Crystal & Symmetry & System & Theory & Remark & Result \\
\hline
tetragonal YCu₂AlSi & I4mm & - & r²SCAN & - & reflectance dip wavelength 480 nm; reflectance at the dip 40 % \\
orthorhombic Pd₂Au₃ & Cmcm & - & r²SCAN & metallic, and in good metals electrons carry most of the heat & Pugh's ratio B/G 4.14; P-wave velocity VP 3.66 km s⁻¹; shear-wave speed cs 1.56 km s⁻¹; mean sound speed 1.77 km s⁻¹; Debye temperature 207 K; minimum phonon thermal conductivity 0.58 W m⁻¹ K⁻¹ \\
orthorhombic Ba₄PtSi₃ & Pmm2 & - & r²SCAN & - & atomic volume 31.7 Å³ per atom \\
tetragonal Sc₄Mg₃Ag & P4/mmm & - & r²SCAN & - & 11 component of the elastic stiffness tensor in Voigt notation 82.2 GPa; 12 component of the elastic stiffness tensor in Voigt notation 49.3 GPa; 13 component of the elastic stiffness tensor in Voigt notation 49.4 GPa; 33 component of the elastic stiffness tensor in Voigt notation 66.4 GPa; 44 component of the elastic stiffness tensor in Voigt notation 53.6 GPa; 66 component of the elastic stiffness tensor in Voigt notation 54.7 GPa \\
LiCa2YSe4 & P2/m & - & r²SCAN & - & ΔEf -2.11 eV/atom \\
monoclinic Ba₃Ag₂In₄ & C2/m & - & r²SCAN & - & bare plasma frequency ωpl 2.72 eV; root mean square (RMS) electron velocity on the Fermi surface 3.53 ×10⁵ m/s; product of resistivity and mean free path 27.1 ×10⁻¹⁶ Ω m²; minimum unscreened plasma frequency 2.11 eV; Drude plasma energy (maximum over directions) 3.38 eV; resistivity–mean free path product along the best axis 18.9 ×10⁻¹⁶ Ω m² \\
monoclinic Ag₄AuIn & C2/m & - & r²SCAN & - & 11 component of the elastic stiffness tensor in Voigt notation 139 GPa; 12 component of the elastic stiffness tensor in Voigt notation 92.3 GPa; 13 component of the elastic stiffness tensor in Voigt notation 78.5 GPa; 22 component of the elastic stiffness tensor in Voigt notation 122 GPa; 23 component of the elastic stiffness tensor in Voigt notation 95.3 GPa; 33 component of the elastic stiffness tensor in Voigt notation 145 GPa \\
triclinic Co(CH₄N₂S)₂(SCN)₂ & P-1 & - & r²SCAN+rVV10 & - & magnetic moment 0.00 μB/atom \\
tetragonal Na₂CdSnS₄ & I-4 & Mössbauer hyperfine parameters of 119Sn & r²SCAN+rVV10 & - & Sn Mössbauer isomer shift with respect to CaSnO₃ or SnO₂ 1.26 mm/s; quadrupole splitting ΔEQ of Sn -0.47 mm/s; tin electric field gradient (Vzz) 5.68 ×10²¹ V/m²; EFG asymmetry parameter η at the Sn site 0.00 \\
rhombohedral BaSr₂CaIn₄ & R-3m & - & r²SCAN & - & product of resistivity and electron mean free path along the least favourable axis 21.9 ×10⁻¹⁶ Ω m² \\
orthorhombic YScIn₂ & Cmmm & - & r²SCAN & - & largest spin magnetic moment in an atom-centered sphere 0.42 μ_B \\
Ru2ZrAl & P4/mmm & - & r²SCAN & - & computed band gap 0.00 eV \\